Computed values

Compound	Space group	Case	Theory	Calculated Eg [eV]
SnPbSeTe	P4/mmm	+3% uniaxial strain along [001], other dimensions held	DFT-LDA	0.0
ZnAg2Li4Ge	R3m	uniaxial strain ∥ [0001]: +1.5%, transverse dimensions constant	GGA-PBEsol	0.0
NbTa	P4/nmm	-	GGA-PBE	0.0
AlGaAsSb	R3m	uniaxial strain ε = +1% along [0001]	HSE06@PBE	1.0